Compound & Space group & Case & Functional & Result & measured \\
\hline
TiPt2S2Se4 & P3m1 & at p = 2 GPa & r2SCAN+D3(BJ) & electronic DOS in a window of about ±0.2 eV centered on the Fermi energy 0.196 states/eV per atom & - \\
La3ZnIn2 & P4/mmm & +2.25% biaxial strain in (001), no Poisson relaxation & HSE06 hybrid DFT & electronic DOS in a window of about ±0.2 eV centered on the Fermi energy 0.609 states/eV per atom; E(ε) − E(0) 9.964 meV atom⁻¹; mean in-plane normal stress in the tension-positive convention 2.236 GPa & - \\
TiPt5P & P4/mmm & on the lattice of ScPt5P & r2SCAN meta-GGA & electronic DOS in a window of about ±0.2 eV centered on the Fermi energy 0.575 states/eV per atom & - \\
TiMo3N4 & P-6m2 & - & r2SCAN meta-GGA & electronic DOS in a window of about ±0.2 eV centered on the Fermi energy 0.426 states/eV per atom & - \\
Li5AgCu4 & Cmmm & uniaxial strain ε = -1.5% along [100] & DFT (PBEsol) & electronic DOS in a window of about ±0.2 eV centered on the Fermi energy 0.313 states/eV per atom & - \\
Zn5Se4Te & C2/m & - & HSE06 hybrid DFT & electronic DOS in a window of about ±0.2 eV centered on the Fermi energy 0.078 states/eV per atom & - \\
MgYAu2Cd2 & P-3m1 & +1.5% biaxial strain in the (0001) plane, other dimensions held & HSE06 hybrid DFT & electronic DOS in a window of about ±0.2 eV centered on the Fermi energy 0.404 states/eV per atom; E(ε) − E(0) 6.402 meV atom⁻¹; mean in-plane normal stress in the tension-positive convention 3.103 GPa & - \\
Ti6Al2As & P-62m & - & OFR2 & electronic DOS in a window of about ±0.2 eV centered on the Fermi energy 0.785 states/eV per atom & - \\
Ca2RuZnO6 & I4/m & - & r2SCAN meta-GGA & electronic DOS in a window of about ±0.2 eV centered on the Fermi energy 0.246 states/eV per atom; near-E_F spin polarization 100 %; largest atomic spin magnetic moment 1.210 μ_B & - \\
CdSb2 & I4122 & - & WC & electronic DOS in a window of about ±0.2 eV centered on the Fermi energy 0.148 states/eV per atom & - \\
Hf2Pb & I4/mmm & - & DFT-LDA & electronic DOS in a window of about ±0.2 eV centered on the Fermi energy 0.485 states/eV per atom; mean magnitude of the group velocity on the Fermi surface 3.527 10⁵ m/s & - \\
Ti2NiB2 & P4/mbm & in the Ti2RuB2 lattice & HSE06 hybrid DFT & electronic DOS in a window of about ±0.2 eV centered on the Fermi energy 0.527 states/eV per atom & - \\
KBaTi2O6 & Fm-3m & - & DFT-LDA & electronic DOS in a window of about ±0.2 eV centered on the Fermi energy 0.531 states/eV per atom; largest atomic spin magnetic moment 0.000 μ_B & - \\
MoTiSiC3 & P3m1 & - & DFT (PBEsol) & electronic DOS in a window of about ±0.2 eV centered on the Fermi energy 0.435 states/eV per atom & - \\
Z-phase TaCrN & P4/nmm & +0.75% biaxial strain in the (001) plane & r2SCAN+rVV10 & electronic DOS in a window of about ±0.2 eV centered on the Fermi energy 0.357 states/eV per atom; E(ε) − E(0) 3.030 meV atom⁻¹; mean in-plane normal stress in the tension-positive convention 5.914 GPa & - \\
L12 Fe3Ga & - & +2% biaxial strain in (001), no Poisson relaxation & HSE03 & electronic DOS in a window of about ±0.2 eV centered on the Fermi energy 0.484 states/eV per atom; near-E_F spin polarization -45.67 %; largest atomic spin magnetic moment 3.125 μ_B; E(ε) − E(0) -2.966 meV atom⁻¹; mean in-plane normal stress in the tension-positive convention 0.931 GPa & unstrained Fe3Ga (Fm-3m): ordered moment = 2.18 μB (for Fe, 298 K, site D) \\